DFT results

B1 zirconium mononitride, +3% biaxial strain in the (001) plane, other dimensions held by DFT-PBEsol -> near-Fermi-level density of states (DOS, window half-width ≈ 0.2 eV) 0.357 states/eV per atom, mean Fermi velocity ⟨v_F⟩ 9.550 10⁵ m/s
NiAs-type chromium antimonide, at 5 GPa by DFT-PBE -> near-Fermi-level density of states (DOS, window half-width ≈ 0.2 eV) 0.570 states/eV per atom, spin polarisation near the Fermi level 20.15 %, maximum atom-resolved spin moment 2.338 μB; vs experimental value: CrSb (B8_1 (NiAs type), P63/mmc) at ambient pressure: ordered moment 2.7 μB (for Cr, given as 2S, below Neel point, neutron diffraction)
Nb₂CN (P-3m1), +2% biaxial strain in the (0001) plane by LAK -> near-Fermi-level density of states (DOS, window half-width ≈ 0.2 eV) 0.475 states/eV per atom, energy difference ΔE with respect to the unstrained lattice 16.88 meV atom⁻¹, mean biaxial stress (tension positive) 12.05 GPa
Co-Fe compound CoFe (R-3m), started as CuPt type by DFT-PBE -> near-Fermi-level density of states (DOS, window half-width ≈ 0.2 eV) 1.090 states/eV per atom, mean Fermi velocity ⟨v_F⟩ 2.888 10⁵ m/s, spin polarisation near the Fermi level -63.95 %, maximum atom-resolved spin moment 2.488 μB, relative energy vs. the R-3m polymorph -7.58 meV atom⁻¹; vs experimental value: Fe0.5Co0.5 (alloy): ordered moment 2.9 μB (for Fe, neutron diffraction)
MnFeNi6 (P4/mmm), -2.4% biaxial strain in the (001) plane by DFT (LDA) -> near-Fermi-level density of states (DOS, window half-width ≈ 0.2 eV) 0.902 states/eV per atom, spin polarisation near the Fermi level -15.14 %, maximum atom-resolved spin moment 2.853 μB
distrontium rhodate (I4/mmm), at 5 GPa by DFT-PBE -> near-Fermi-level density of states (DOS, window half-width ≈ 0.2 eV) 0.501 states/eV per atom, spin polarisation near the Fermi level -22.19 %, maximum atom-resolved spin moment 0.456 μB
TaSi₄C₃Ge₂ (P3m1) by DFT-PBE -> near-Fermi-level density of states (DOS, window half-width ≈ 0.2 eV) 0.300 states/eV per atom
PbSiGe₂ (Pmm2) by PBE+SOC -> near-Fermi-level density of states (DOS, window half-width ≈ 0.2 eV) 0.080 states/eV per atom
Ga₂TeS (R-3m), -1% biaxial strain in the (10-10) plane by DFT-PBEsol -> near-Fermi-level density of states (DOS, window half-width ≈ 0.2 eV) 0.406 states/eV per atom, mean Fermi velocity ⟨v_F⟩ 8.613 10⁵ m/s, energy difference ΔE with respect to the unstrained lattice 1.598 meV atom⁻¹, mean biaxial stress (tension positive) -0.993 GPa
Ag-Cu-Sn compound Ag₅CuSn₂ (Pmm2) by DFT-r2SCAN -> near-Fermi-level density of states (DOS, window half-width ≈ 0.2 eV) 0.283 states/eV per atom
ScAuGe (P63mc), +1% biaxial strain in the (11-20) plane by DFT-PBEsol (remark: doubtful: the average over energy may be far from the value at the Fermi level itself, and can even change the other way) -> near-Fermi-level density of states (DOS, window half-width ≈ 0.2 eV) 0.306 states/eV per atom
La-Ag-Al compound LaAgAl₃ (I4mm) by DFT-PBE -> near-Fermi-level density of states (DOS, window half-width ≈ 0.2 eV) 0.280 states/eV per atom
HfPtSe₄ (hafnium platinum selenide) (P-3m1) by DFT (LDA) -> near-Fermi-level density of states (DOS, window half-width ≈ 0.2 eV) 0.158 states/eV per atom
PtCoNi2Si2 (P3m1) by DFT-PBE -> near-Fermi-level density of states (DOS, window half-width ≈ 0.2 eV) 0.562 states/eV per atom
titanium mononitride, +1% uniaxial strain along [001], other dimensions held by DFT-r2SCAN -> near-Fermi-level density of states (DOS, window half-width ≈ 0.2 eV) 0.417 states/eV per atom, mean Fermi velocity ⟨v_F⟩ 7.162 10⁵ m/s, energy difference ΔE with respect to the unstrained lattice 1.456 meV atom⁻¹, uniaxial stress (tension positive) 5.506 GPa